Calculated properties

Crystal & Symmetry & System & Functional & Remark & Result \\
\hline
CdAl4As4Se & Cm & - & PBEsol+D3 & - & photon energy at which the absorption coefficient reaches 10 μm⁻¹ 2.492 eV; reflectance at 589 nm 33.86 %; refractive index at 589 nm 3.768; k at 589 nm 0.234; refractive index at 193 nm 1.282; k at 193 nm 2.442 \\
Cu$_4$La$_4$S$_7$O & R3m, rhombohedral & - & PBEsol0 & - & photon energy at which the absorption coefficient reaches 10 μm⁻¹ 3.484 eV; reflectance at 589 nm 17.59 %; refractive index at 589 nm 2.445; k at 589 nm 0.000; refractive index at 193 nm 2.268; k at 193 nm 1.323 \\
Fe$_2$Si$_8$As$_3$P$_5$ & P1, triclinic & - & r²SCAN+rVV10 & - & photon energy at which the absorption coefficient reaches 10 μm⁻¹ 2.038 eV; reflectance at 589 nm 44.91 %; refractive index at 589 nm 4.987; k at 589 nm 0.602; refractive index at 193 nm 1.586; k at 193 nm 3.135 \\
Rh4P4SeS3 & R3 & - & mBJ & - & photon energy at which the absorption coefficient reaches 10 μm⁻¹ 2.191 eV; reflectance at 589 nm 45.67 %; refractive index at 589 nm 5.160; k at 589 nm 0.213; refractive index at 193 nm 1.770; k at 193 nm 2.268 \\
Au$_2$Tl$_2$Th$_2$SeS$_5$ & Amm2, orthorhombic & - & PBEsol & - & photon energy at which the absorption coefficient reaches 10 μm⁻¹ 2.159 eV; reflectance at 589 nm 36.12 %; refractive index at 589 nm 3.974; k at 589 nm 0.378; refractive index at 193 nm 1.911; k at 193 nm 1.794 \\
ScGa2AlN4 & Ama2 & - & HSE06 & - & photon energy at which the absorption coefficient reaches 10 μm⁻¹ 5.094 eV; reflectance at 589 nm 14.70 %; refractive index at 589 nm 2.244; k at 589 nm 0.000; refractive index at 193 nm 3.056; k at 193 nm 0.893 \\
TaTl$_2$RbSe$_4$ & I$\bar{4}$2m, tetragonal & - & RS-DDH & - & photon energy at which the absorption coefficient reaches 10 μm⁻¹ 3.570 eV; reflectance at 589 nm 19.56 %; refractive index at 589 nm 2.586; k at 589 nm 0.000; refractive index at 193 nm 1.902; k at 193 nm 1.699 \\
Zn6Te5Se & I222 & - & HSE06 & - & photon energy at which the absorption coefficient reaches 10 μm⁻¹ 2.787 eV; reflectance at 589 nm 31.80 %; refractive index at 589 nm 3.583; k at 589 nm 0.111; refractive index at 193 nm 1.558; k at 193 nm 2.384 \\
SnSi$_3$ & P1, triclinic & - & PBEsol & - & photon energy at which the absorption coefficient reaches 10 μm⁻¹ 1.217 eV; reflectance at 589 nm 62.93 %; refractive index at 589 nm 6.322; k at 589 nm 3.822; refractive index at 193 nm 0.616; k at 193 nm 2.520 \\
HgAg$_2$SiS$_4$ & Pmn2$_1$, orthorhombic & - & r2SCAN & - & photon energy at which the absorption coefficient reaches 10 μm⁻¹ 2.440 eV; reflectance at 589 nm 24.39 %; refractive index at 589 nm 2.929; k at 589 nm 0.240; refractive index at 193 nm 2.165; k at 193 nm 1.523 \\
Ir2As2TeSe & P21 & - & PBEsol & - & photon energy at which the absorption coefficient reaches 10 μm⁻¹ 1.775 eV; reflectance at 589 nm 50.99 %; refractive index at 589 nm 5.692; k at 589 nm 1.296; refractive index at 193 nm 1.596; k at 193 nm 2.647 \\
AlGa3TeSeS2 & Cm & - & r²SCAN+D3(BJ) & - & photon energy at which the absorption coefficient reaches 10 μm⁻¹ 2.939 eV; reflectance at 589 nm 24.84 %; refractive index at 589 nm 2.986; k at 589 nm 0.054; refractive index at 193 nm 2.111; k at 193 nm 2.479 \\
MgGe$_2$O$_3$ & C2/m, monoclinic & - & r2SCAN & - & photon energy at which the absorption coefficient reaches 10 μm⁻¹ 2.960 eV; reflectance at 589 nm 16.72 %; refractive index at 589 nm 2.383; k at 589 nm 0.000; refractive index at 193 nm 1.687; k at 193 nm 1.123 \\
MgBeGe2P4 & C2 & - & TASK & - & photon energy at which the absorption coefficient reaches 10 μm⁻¹ 2.880 eV; reflectance at 589 nm 26.99 %; refractive index at 589 nm 3.162; k at 589 nm 0.009; refractive index at 193 nm 2.107; k at 193 nm 2.606 \\
GaAl4As2Sb3 & Cm & - & r2SCAN & - & photon energy at which the absorption coefficient reaches 10 μm⁻¹ 2.345 eV; reflectance at 589 nm 34.76 %; refractive index at 589 nm 3.858; k at 589 nm 0.235; refractive index at 193 nm 1.023; k at 193 nm 2.473 \\
Au$_3$Rb$_2$CsSbAs & Cm, monoclinic & - & r2SCAN & - & photon energy at which the absorption coefficient reaches 10 μm⁻¹ 2.070 eV; reflectance at 589 nm 37.64 %; refractive index at 589 nm 4.093; k at 589 nm 0.564; refractive index at 193 nm 1.319; k at 193 nm 1.190 \\
Pb$_3$Mg$_2$Se$_3$Te$_2$ & Imm2, orthorhombic & - & HSE06 & - & photon energy at which the absorption coefficient reaches 10 μm⁻¹ 2.000 eV; reflectance at 589 nm 44.65 %; refractive index at 589 nm 4.942; k at 589 nm 0.635; refractive index at 193 nm 1.533; k at 193 nm 1.666 \\
BiScO$_3$ & P$\bar{1}$, triclinic & neutral Sc antisite on the Bi site (Sc$_{\mathrm{Bi}}$), 30-atom simulation cell & r2SCAN & doubtful: the cells may differ in a second way, such as a distortion that only some of them made, so their differences needn't come from the stated change & photon energy at which the absorption coefficient reaches 10 μm⁻¹ 3.637 eV; reflectance at 589 nm 16.51 %; refractive index at 589 nm 2.369; refractive index at 193 nm 2.371; k at 193 nm 1.611 \\
Os$_4$Si$_3$Ge & R3, rhombohedral & - & HSEsol & - & photon energy at which the absorption coefficient reaches 10 μm⁻¹ 1.540 eV; reflectance at 589 nm 43.62 %; refractive index at 589 nm 4.686; k at 589 nm 0.958; refractive index at 193 nm 3.429; k at 193 nm 1.952 \\
Li4CdN2 & C2/m & - & HSE06 & - & photon energy at which the absorption coefficient reaches 10 μm⁻¹ 2.763 eV; reflectance at 589 nm 23.55 %; refractive index at 589 nm 2.885; k at 589 nm 0.001; refractive index at 193 nm 1.401; k at 193 nm 1.652 \\
α-cristobalite SiO2 & P41212 & neutral O vacancy, 24-atom cell & LAK & - & photon energy at which the absorption coefficient reaches 10 μm⁻¹ 6.776 eV; reflectance at 589 nm 4.097 %; refractive index at 589 nm 1.508; k at 589 nm 0.000; refractive index at 193 nm 1.743; k at 193 nm 0.114 \\
CsKOs2F12 & R-3m & - & HSE06 & - & photon energy at which the absorption coefficient reaches 10 μm⁻¹ 6.124 eV; reflectance at 589 nm 5.118 %; refractive index at 589 nm 1.585; k at 589 nm 0.000; refractive index at 193 nm 2.587; k at 193 nm 0.902 \\
In$_4$Cu$_4$Se$_5$S$_3$ & Imm2, orthorhombic & - & HSE06 & - & photon energy at which the absorption coefficient reaches 10 μm⁻¹ 2.135 eV; reflectance at 589 nm 26.36 %; refractive index at 589 nm 3.038; k at 589 nm 0.446; refractive index at 193 nm 2.580; k at 193 nm 1.838 \\
HfS$_2$Cl$_2$ & C2/m, monoclinic & - & v2-sregTM & - & photon energy at which the absorption coefficient reaches 10 μm⁻¹ 3.506 eV; reflectance at 589 nm 18.73 %; refractive index at 589 nm 2.526; k at 589 nm 0.020; refractive index at 193 nm 2.024; k at 193 nm 1.287 \\